First-principles data

CrCl2 (Pnnm) by r2SCAN+U+rVV10 → formation energy -1.35 eV per atom; vs measured: formation enthalpy = -94.5 kcal/mol, or -1.37 eV/atom (orthorhombic, 298 K)